Calculated properties

According to DFT-r2SCAN, a Si dangling bond (backed by three N) with added S near the interface of SiO2 on Si3N4 (depth in a-Si3N4 = 2.0 Å, relative to interface 1) (remark: one site in one model; the site was built around H, so may be tight; a lower structure may be missing; the passivant also bonds to other atoms; not checked against measurements) has an energy required to remove the S atom to a free neutral atom at fixed defect charge +1 of 3.65 eV and a binding energy with respect to atomic S (positive = exothermic binding) at E_F = E_V of amorphous Si3N4 of 3.65 eV.